Calculated properties

m-ZrO2, Sr_Zr–V_O center, charge +1, spin 1/2, on the O site with 3 Zr at a mean 2.09 Å, about C1 symmetry, nucleus: Zr with 7 O at 2.03 to 2.26 Å, 2.17 Å from the atom with the most spin by HSE06 hybrid DFT (remark: this charge is never the stable one; the isotropic part is numerically unsure by about 3 MHz; the isotropic part lacks core polarization) → isotropic component of the ⁹¹Zr hyperfine tensor -1.08 MHz
HfZrO4 (space group Pc), Co_Hf center, polar orthorhombic phase, Hf and Zr in alternate (001) planes, charge -3, spin 1, about C1 symmetry, nucleus: Zr with 7 O at 1.97 to 2.29 Å, 3.15 Å from the atom with the most spin by PBEsol on HSE06 geometries (remark: hardly checked against measurements for such a metal; the isotropic part is numerically unsure by about 3 MHz; the isotropic part lacks core polarization) → isotropic component of the ⁹¹Zr hyperfine tensor -0.95 MHz
monoclinic HfO2, Ti_Hf–Zr_Hf center, charge -2, spin 1, about C1 symmetry, nucleus: Zr with 7 O at 1.96 to 2.31 Å, part of the defect, 3.91 Å from the atom with the most spin by HSE06 hybrid DFT (remark: hardly checked against measurements for such a metal; the isotropic part is numerically unsure by about 3 MHz; the isotropic part lacks core polarization) → isotropic component of the ⁹¹Zr hyperfine tensor 1.64 MHz
wurtzite AlN (space group P63mc), Ti on Al's site next to Zr on Al's site, charge 0, spin 1, about Cs symmetry, nucleus: Zr with 5 N at 2.03 to 2.70 Å, part of the defect, 2.81 Å from the atom with the most spin by PBEsol on HSE06 geometries (remark: hardly checked against measurements for such a metal; the ground state is unsure; much of the isotropic part may be the PAW potential's error; the isotropic part is numerically unsure by about 3 MHz; the orbital term is left out, and may be large; the isotropic part lacks core polarization) → isotropic component of the ⁹¹Zr hyperfine tensor 13.1 MHz
alpha-quartz SiO2 (space group P3221), Hf on Si's site next to Zr on Si's site, charge -1, spin 1/2, about C1 symmetry, nucleus: Zr with 4 O at 1.97 to 2.00 Å, part of the defect and with the most spin by PBEsol on HSE06 geometries (remark: hardly checked against measurements for such a metal; a lower, rearranged state exists; much of the isotropic part may be the PAW potential's error; the isotropic part is numerically unsure by about 3 MHz; the orbital term is left out, and may be large; the isotropic part lacks core polarization) → isotropic component of the ⁹¹Zr hyperfine tensor -232 MHz
A-type La2O3, Si_La–Zr_La center, charge +1, spin 1/2, about Cs symmetry, nucleus: Zr with 5 O at 2.04 to 2.45 Å and 1 Si at 3.09 Å, part of the defect and with the most spin by HSE06 hybrid DFT (remark: hardly checked against measurements for such a metal; this charge is never the stable one; much of the isotropic part may be the PAW potential's error; the isotropic part is numerically unsure by about 3 MHz; the orbital term is left out, and may be large; the isotropic part lacks core polarization) → isotropic component of the ⁹¹Zr hyperfine tensor -223 MHz
tetragonal ZrSiO4 (space group I4_1/amd), Al_Si–H_i center, charge -1, spin 1/2, about C1 symmetry, nucleus: Zr with 8 O at 2.17 to 2.34 Å and 1 H at 2.49 Å, with the most spin by HSE06 hybrid DFT (remark: hardly checked against measurements for such a metal; this charge is never the stable one; much of the isotropic part may be the PAW potential's error; the isotropic part is numerically unsure by about 3 MHz; the orbital term is left out, and may be large; the isotropic part lacks core polarization) → isotropic component of the ⁹¹Zr hyperfine tensor 157 MHz